First-principles data

Formula; System; Method; Remark; Electron affinity [eV]
WSe2; ultrathin sheet; r2SCAN; -; 3.69
ZnSeO4; ultrathin sheet; HSE06@PBE; -; 6.03
SnO; sheet; PBEsol; -; 2.52
VSeTe; sheet; MS2; doubtful; 5.27
CdGeI6; sheet; r2SCAN; -; 5.76
Ti2Cl3Br3; ultrathin sheet, strained +2% along both in-plane axes; PBE+rVV10L; doubtful; 4.98
WSeTe; ultrathin sheet; PBE; doubtful; 3.24
MoTe2; ultrathin sheet; HSE06@PBE; -; 3.29
BiSbSe2Te; ultrathin sheet; PBE+D3(BJ); -; 4.81
GeP; ultrathin sheet; PBE0@PBE; -; 3.37